amorphous In-Ga-Zn oxide (In:Ga:Zn = 2:1:1), In atom (bonded to 5 O; to 6 O without the defect; 3.95 Å from the defect) at interstitial H (charge -1; as a hydroxyl; nearest metals Ga at 2.4 Å, In at 2.5 Å, In at 2.6 Å, Zn at 2.7 Å and In at 3.0 Å) by DFT (r2SCAN) (remark: not checked against measurements; a learned potential made the glass; it may ionize in a larger cell; metals trap two of the electrons, and in HSE06 such forms are almost never as stable as charge +1; without the cell's charged background, about 0.2 eV higher per unit of positive charge; with the core hole its sign may differ) => initial-state In 1s binding-energy shift (relative to its element's mean in the defect-free film) 0.46 eV, initial-state In 1s binding-energy shift (relative to the same atom without the defect) 0.23 eV
amorphous In-Ga-Zn oxide (In:Ga:Zn = 5:1:3), In atom (bonded to 6 O; 3.59 Å from the defect) at an O vacancy holding one H (charge -1; as H on metal; the missing O was bonded to 1 Ga and 2 Zn; nearest metals In at 1.6 Å, In at 1.8 Å, Zn at 1.9 Å, Zn at 3.5 Å and In at 3.6 Å) by DFT (r2SCAN) (remark: not checked against measurements; a learned potential made the glass; it may ionize in a larger cell; metals trap two of the electrons, and in HSE06 such forms are almost never as stable as charge +1; without the cell's charged background, about 0.2 eV higher per unit of positive charge; with the core hole its sign may differ) => initial-state In 1s binding-energy shift (relative to its element's mean in the defect-free film) 0.05 eV, initial-state In 1s binding-energy shift (relative to the same atom without the defect) -0.02 eV
amorphous 1:1:2 indium-gallium-zinc oxide, In atom (bonded to 5 O; 2.16 Å from the defect) at an O vacancy (charge 0; the missing O was bonded to 2 In and 2 Zn; nearest metals Zn at 1.7 Å, In at 2.2 Å, In at 2.6 Å, Zn at 3.0 Å and Ga at 3.1 Å) by DFT (r2SCAN) (remark: not checked against measurements; a learned potential made the glass; with the core hole its sign may differ) => initial-state In 1s binding-energy shift (relative to its element's mean in the defect-free film) 0.63 eV, initial-state In 1s binding-energy shift (relative to the same atom without the defect) 0.82 eV
amorphous In-Ga-Zn oxide (In:Ga:Zn = 1:1:4), In atom (bonded to 5 O; 3.70 Å from the defect) at an O vacancy holding two H (charge 0; as two H on metals; the missing O was bonded to 4 Zn; nearest metals Zn at 1.9 Å, Zn at 2.0 Å, Zn at 2.1 Å, Zn at 2.1 Å and Zn at 3.7 Å) by DFT (r2SCAN) (remark: not checked against measurements; a learned potential made the glass; includes a lasting rearrangement of the glass; with the core hole its sign may differ) => initial-state In 1s binding-energy shift (relative to its element's mean in the defect-free film) -0.16 eV, initial-state In 1s binding-energy shift (relative to the same atom without the defect) -0.24 eV